Simulation summary

hexagonal-diamond Ge in P63/mmc by DFT-PBEsol → min. optical phonon freq. at Γ (imag. as negative) 45.26 cm^-1
FH4P in P63mc by DFT (LDA) → CBM effective mass 0.90 mₑ
CoNiSnZn in P4mm, -2.4% biaxial strain in the (001) plane by DFT-PBEsol → near-Fermi-level density of states (DOS, window half-width ≈ 0.2 eV) 0.599 states/eV per atom, near-EF spin polarization -5.10 %, maximum spin magnetic moment on a single atom 0.632 Bohr magnetons
Co3Pd in C2/m, spins ferromagnetic by DFT-r2SCAN (remark: doubtful: it includes the strain energy of another functional's geometry) → E_form 0.06 eV per atom
aluminum orthotantalate in Cmmm by DFT-PBE → Hill-averaged shear modulus GH 120.1 GPa, E_VRH 302.7 GPa, Poisson's ratio (Voigt–Reuss–Hill average) 0.261, speed of sound (longitudinal, polycrystalline) 7.234 km s⁻¹, isotropic aggregate VS 4.117 km s⁻¹
HgZn3Te4 in P3m1 by DFT-PBE → CBM effective mass 0.06 mₑ
AgHgN in P-6m2 by r²SCAN+D3(BJ) → theoretical band gap Eg 0.00 eV
ordered In0.5Ga0.5As0.5Sb0.5 in R3m by TPSS (remark: doubtful: it includes the strain energy of another functional's geometry) → E_form -0.17 eV per atom
C3NbTaV in P-3m1, P-3m1 order with 0% unlike pairs by WC → theoretical band gap Eg 0.00 eV
HfPtS4, sheet by DFT-PBE → E_vac − E_CBM 5.18 eV
ZrTiS4 in P-4m2 by DFT-r2SCAN → atomic volume 19.6 Å³ per atom
O6Pb2SnTi in P4mm by DFT-r2SCAN → atomic volume 13.1 Å³ per atom
rutile TiO2 in P42/mnm, -0.75% biaxial strain in the (001) plane by PBE0 → theoretical band gap Eg 4.02 eV [observed: unstrained TiO2 (rutile, P42/mnm): band gap = 3.02 eV (direct)]
rocksalt titanium(III) nitride, -1.2% uniaxial strain along [111] by GFN1-xTB (tight binding) (remark: without LO-TO splitting) → highest-frequency Γ mode without LO–TO splitting 291 cm^-1
As2Br2MnV in Pm by revPBE → total magnetic moment per atom 0.67 μB per atom
AgAuMg2 in Fm-3m by DFT-PBE (remark: doubtful; without LO-TO splitting) → highest-frequency Γ mode without LO–TO splitting 248 cm^-1